According to hybrid DFT (HSE06), orthorhombic CaGa2Al [Pnma] has a near-Fermi-level density of states (DOS, window half-width ≈ 0.4 eV) of 0.258 states/eV per atom.

According to optB88-vdW, W at the Zr position (next to 12 Cr and 4 Zr) in trigonal Zr3Cr8Al [P3m1] (sublattice concentration 1/9) has a near-Fermi-level density of states (DOS, window half-width ≈ 0.4 eV) of 1.020 states/eV per atom.